DFT results

When the (Ga_{Al}–C_{O}) defect complex in α-aluminium oxide (R-3c) (C1-symmetric defect with net charge 0) is calculated with PBEsol at r²SCAN's lattice, the C–Ga bond length at the defect is 1.887 angstrom.